Simulation summary

Q: What does PET-MAD-S 1.6 (machine-learned potential) give for Ta3NbC2 (space group P3m1)?
A: The lowest zone-center optical phonon frequency (negative if imaginary) is 51.82 cm-1.

Q: What does PBEsol give for BAl2P3 (space group I-4m2, tetragonal)?
A: The cell volume per atom is 17.3 Å^3/atom.

Task: estimate the PBEsol result for hcp Ru.
Answer: DOS within ~0.2 eV of EF 0.773 states/eV per atom, Fermi-surface average of vF 7.072 10⁵ m/s, Voigt–Reuss–Hill shear modulus 216.8 GPa, Young's modulus E in the Hill approximation 539.3 GPa, single-crystal elastic constant C11 633.0 GPa and single-crystal elastic constant C12 207.3 GPa
When it is measured, the shear modulus is 172.6 GPa, the Young's modulus is 414 GPa (hcp, 293 K, static), the C11 is 563 GPa (hexagonal, single crystal, 298 K) and the C12 is 187.4 GPa (hexagonal, single crystal, 293 K, ultrasonic).

Q: What does PBE give for Cu2InSb (space group P-6m2, hexagonal)?
A: The cell volume per atom is 19.2 Å^3/atom.